HSE06 gives Cs2AgAuCl6 (space group C2/m) a calculated band-gap energy of 2.22 eV.

r2SCAN+U+rVV10 gives MnH2F3(HF2) (space group C2) a cell volume per atom of 11.3 Å3/atom.

r2SCAN+U+rVV10 predicts that I3 K1 Mn1 (space group Pnma) has a calculated band-gap energy of 3.05 eV.

r2SCAN gives N2 Na1 V1 (space group P4/nmm) a cell volume per atom of 12.6 Å3/atom.

r2SCAN gives Be7C2N2 (space group Fd-3m) a ΔHf of -0.63 eV atom⁻¹.

r2SCAN gives La1 O4 Pa1 (space group P4/mmm) a theoretical density of 8.57 g/cm³, a decomposition energy (negative if stable) of 41 meV/atom and an E_coh of 7.56 eV atom⁻¹.

r2SCAN gives Ca1 Hf2 O5 (space group Cc) a theoretical density of 7.68 g/cm³, a decomposition energy (negative if stable) of 91 meV/atom and an E_coh of 7.24 eV atom⁻¹.

r2SCAN gives Hf1 O6 Ta3 (space group R3̄) a G-modulus of 73 GPa and an elastic modulus (E) of 189 GPa.

r2SCAN gives Bi1 Mg4 Pd3 (space group P4/mmm) a theoretical density of 7.24 g/cm³, an E_coh of 3.22 eV atom⁻¹ and an electronic density of states at the Fermi level N(EF) of 0.27 per eV per atom.

PBE predicts that TaNbNi2Si2 (space group Pmn21) has a theoretical density of 9.11 g/cm³, a decomposition energy (negative if stable) of -1 meV/atom, an E_coh of 6.34 eV atom⁻¹ and an electronic density of states at the Fermi level N(EF) of 0.62 per eV per atom.

r2SCAN predicts that Au1 Cs4 K1 Sn4 (space group I4̄) has a cell volume per atom of 63.5 Å3/atom.

r2SCAN predicts that CdPd2F6 (space group P21212) has a calculated band-gap energy of 1.82 eV.